DFT results

amorphous InGaZnO4 generated with a cooling rate of 270 K/ps, O atom (bonded to 2 In and 1 Ga at 1.86 to 2.14 Å), defect-free, quenched sample 7 | HSE06 on r²SCAN geometries (remark: such values missed their lab check; a learned potential made the glass) | quadrupole coupling C_Q of ¹⁷O: 5.43 MHz